* CH3N(CH2)CH2CH2N(CH3)CH3 adsorbed on the Ni/Si-terminated NiSi(111) surface: rev-vdW-DF2 minimum adsorbate–surface C–Si distance 1.97 angstrom, minimum adsorbate–surface N–Si distance 2.13 angstrom, longest intra-adsorbate C-N bond length 1.51 angstrom, carbon–carbon bond length in the adsorbate 1.53 angstrom
* CH3CH2CH(ads) on NiSi2(111) with Si termination: rev-vdW-DF2 minimum adsorbate–surface C–Si distance 1.83 angstrom, minimum adsorbate–surface C–Ni distance 2.17 angstrom, longest intra-adsorbate C-H bond length 1.11 angstrom, d_max(C-C) within the adsorbate 1.53 angstrom
* trifluoroacetylacetone (enol) adsorbed on bare Si(100), with buckled dimers (p(2×2)), coverage 0.85 per nm², intact: r2SCAN+rVV10 shortest C-Si bond length between adsorbate and surface 1.94 angstrom, shortest O-Si bond length between adsorbate and surface 1.69 angstrom, largest C-C bond length change upon adsorption 0.136 angstrom, largest C-O bond length change upon adsorption 0.133 angstrom, largest O-H bond length change upon adsorption -0.066 angstrom
* CH3CC adsorbed on the Si-terminated (10-11) surface of hexagonal MoSi2: rev-vdW-DF2 minimum adsorbate–surface C–Si distance 1.85 angstrom, minimum adsorbate–surface C–Mo distance 2.28 angstrom, d_max(C-C) within the adsorbate 1.51 angstrom, d_C–H of the adsorbed species 1.10 angstrom
* Co(cyclo[C(CHCH3)CHCHCHCH])(EtCp) adsorbed on Si-terminated CoSi2(111): rev-vdW-DF2 minimum adsorbate–surface C–Si distance 2.00 angstrom, d_max(C-C) within the adsorbate 1.53 angstrom, longest intra-adsorbate Co-C bond length 2.09 angstrom
* CH2CHCCH adsorbed on Si-terminated PtSi(011) (axes b < a < c): rev-vdW-DF2 minimum adsorbate–surface C–Si distance 1.88 angstrom, longest intra-adsorbate C-H bond length 1.10 angstrom, d_max(C-C) within the adsorbate 1.50 angstrom
* cyclo[C(CH2CH3)(SiH3)CHCHCHCH] adsorbed on Si-terminated IrSi(011) (axes b < a < c): rev-vdW-DF2 minimum adsorbate–surface C–Si distance 1.93 angstrom, minimum adsorbate–surface C–Ir distance 2.30 angstrom, d_max(C-C) within the adsorbate 1.57 angstrom, d_C–Si of the adsorbed species 1.92 angstrom, d_Si–H of the adsorbed species 1.49 angstrom
* Ti(CH3NCH2)(N(CH3)2)2Cp adsorbed on Si-terminated C49-TiSi2(021) (axes a < c < b): rev-vdW-DF2 minimum adsorbate–surface C–Si distance 1.98 angstrom, minimum adsorbate–surface H–Ti distance 2.08 angstrom, minimum adsorbate–surface N–Si distance 1.98 angstrom, longest intra-adsorbate Ti-N bond length 2.26 angstrom, longest intra-adsorbate C-N bond length 1.49 angstrom, longest intra-adsorbate Ti-C bond length 2.44 angstrom
* CHCHCHC adsorbed on Ru/Si-terminated CsCl-type RuSi(110): rev-vdW-DF2 minimum adsorbate–surface C–Si distance 1.82 angstrom, minimum adsorbate–surface C–Ru distance 2.09 angstrom, d_max(C-C) within the adsorbate 1.45 angstrom, d_C–H of the adsorbed species 1.10 angstrom
* cyclo-CCCHCHCH adsorbed on the Co/Si-terminated CoSi(100) surface: rev-vdW-DF2 minimum adsorbate–surface C–Si distance 1.91 angstrom, minimum adsorbate–surface C–Co distance 1.96 angstrom, d_max(C-C) within the adsorbate 1.52 angstrom, d_C–H of the adsorbed species 1.09 angstrom
* CH3CH2C(ads) on Mo3Si(110) with Si termination: rev-vdW-DF2 minimum adsorbate–surface C–Si distance 1.92 angstrom, minimum adsorbate–surface C–Mo distance 2.12 angstrom, d_max(C-C) within the adsorbate 1.53 angstrom, longest intra-adsorbate C-H bond length 1.11 angstrom
* adsorbed CH3CCH3 on Si-terminated tetragonal WSi2(112): rev-vdW-DF2 minimum adsorbate–surface C–Si distance 1.93 angstrom, longest intra-adsorbate C-H bond length 1.11 angstrom, d_max(C-C) within the adsorbate 1.53 angstrom
* CHNH adsorbed on Si-terminated TiSi(210) (axes b < c < a): rev-vdW-DF2 minimum adsorbate–surface C–Si distance 1.84 angstrom, minimum adsorbate–surface C–Ti distance 2.22 angstrom, minimum adsorbate–surface N–Ti distance 2.09 angstrom, d_C–H of the adsorbed species 1.10 angstrom, d_C–N of the adsorbed species 1.38 angstrom, d_N–H of the adsorbed species 1.03 angstrom
* C2H4(ads) on TaSi2(10-12) with Si termination: rev-vdW-DF2 minimum adsorbate–surface C–Si distance 1.94 angstrom, minimum adsorbate–surface C–Ta distance 2.75 angstrom, minimum adsorbate–surface H–Ta distance 2.21 angstrom, longest intra-adsorbate C-H bond length 1.14 angstrom, carbon–carbon bond length in the adsorbate 1.54 angstrom
* CH3C(CH)O adsorbed on RhSi(011) (MnP type, b < a < c setting) with Si termination: rev-vdW-DF2 minimum adsorbate–surface C–Si distance 1.98 angstrom, minimum adsorbate–surface C–Rh distance 2.16 angstrom, minimum adsorbate–surface O–Si distance 1.77 angstrom, longest intra-adsorbate C-H bond length 1.10 angstrom, d_max(C-C) within the adsorbate 1.49 angstrom, d_C–O of the adsorbed species 1.32 angstrom
* adsorbed CH3CCHC on the silicon-terminated (210) surface of HfSi (indexed with b < c < a): rev-vdW-DF2 minimum adsorbate–surface C–Si distance 1.94 angstrom, minimum adsorbate–surface C–Hf distance 2.15 angstrom, minimum adsorbate–surface H–Hf distance 2.19 angstrom, d_max(C-C) within the adsorbate 1.52 angstrom, longest intra-adsorbate C-H bond length 1.13 angstrom
* 1,3-dimethylimidazol-2-ylidene adsorbed on amorphous SiO2 with 2.1 OSiMe3 and 2.1 OH per nm², coverage 0.69 per nm², intact: r2SCAN+rVV10 (remark: distant slab atoms move, so it may depend on the cell's size; one small patch, and a learned potential made the glass; the surface is metastable, as it has a lower form; at best metastable, as a reacted form is lower in r2SCAN+rVV10; a bond of the surface opens) shortest C-Si bond length between adsorbate and surface 1.89 angstrom, largest C-N bond length change upon adsorption -0.018 angstrom